Simulation summary

ML WSSe (Se side down) supported on Sn(101) was studied in r²SCAN+rVV10, where its unrelaxed separation energy per unit area equals 0.355 J m-2, its interlayer spacing at the contact equals 3.22 angstrom, its contact work function equals 4.391 eV and its vacuum level with the sheet relative to that without it equals 0.728 eV.
monolayer GaTe on Ti2CCl2 was studied in r²SCAN+rVV10, where its unrelaxed separation energy per unit area equals 0.227 J m-2, its interlayer spacing at the contact equals 3.64 angstrom, its contact work function equals 4.369 eV and its vacuum level with the sheet relative to that without it equals 0.048 eV.
Within r²SCAN+rVV10, ML ZrS3 supported on Mo(100) (remark: the sheet didn't stay whole) is found to have an unrelaxed separation energy per unit area of 5.765 J m-2, an interlayer spacing at the contact of 1.706 angstrom, a contact work function of 3.918 eV and a vacuum level with the sheet relative to that without it of 0.847 eV.
Within r²SCAN+rVV10, ML WSi2N4 supported on Rh(111) is found to have an unrelaxed separation energy per unit area of 0.541 J m-2, an interlayer spacing at the contact of 3.067 angstrom, a contact work function of 5.274 eV and a vacuum level with the sheet relative to that without it of -1.040 eV.
monolayer SnSe on Ni(111) was studied in r²SCAN+rVV10 (remark: the sheet didn't stay whole), where its unrelaxed separation energy per unit area equals 1.661 J m-2, its interlayer spacing at the contact equals 2.224 angstrom, its contact work function equals 4.982 eV and its vacuum level with the sheet relative to that without it equals -0.850 eV.
Within r²SCAN+rVV10, monolayer MoSi2N4 on NiSi2(111) is found to have an unrelaxed separation energy per unit area of 0.318 J m-2, an interlayer spacing at the contact of 3.348 angstrom, a contact work function of 4.660 eV and a vacuum level with the sheet relative to that without it of -0.307 eV.
Within r²SCAN+rVV10, ML SnS2 supported on TiN(110) (remark: the sheet didn't stay whole) is found to have an unrelaxed separation energy per unit area of 4.940 J m-2, an interlayer spacing at the contact of 2.333 angstrom, a contact work function of 3.105 eV and a vacuum level with the sheet relative to that without it of 2.414 eV.
Within r²SCAN+rVV10, ML WSe2 supported on Tl(10-10) is found to have an unrelaxed separation energy per unit area of 0.379 J m-2, an interlayer spacing at the contact of 3.118 angstrom, a contact work function of 3.666 eV and a vacuum level with the sheet relative to that without it of 0.314 eV.
Within r²SCAN+rVV10, ML MoSi2N4 supported on Ru(0001) is found to have an unrelaxed separation energy per unit area of 0.503 J m-2, an interlayer spacing at the contact of 3.096 angstrom, a contact work function of 4.998 eV and a vacuum level with the sheet relative to that without it of -1.183 eV.
Within r²SCAN+rVV10, ML ZrNCl supported on HfN(100) is found to have an unrelaxed separation energy per unit area of 1.476 J m-2, an interlayer spacing at the contact of 2.709 angstrom, a contact work function of 2.257 eV and a vacuum level with the sheet relative to that without it of 2.198 eV.
Within r²SCAN+rVV10, ML h-BN supported on CoSi2(110) is found to have an unrelaxed separation energy per unit area of 0.325 J m-2, an interlayer spacing at the contact of 3.509 angstrom, a contact work function of 5.063 eV and a vacuum level with the sheet relative to that without it of -0.543 eV.
ML HfSe2 supported on Os(0001) was studied in r²SCAN+rVV10, where its unrelaxed separation energy per unit area equals 1.260 J m-2, its interlayer spacing at the contact equals 2.439 angstrom, its contact work function equals 5.460 eV and its vacuum level with the sheet relative to that without it equals -0.654 eV.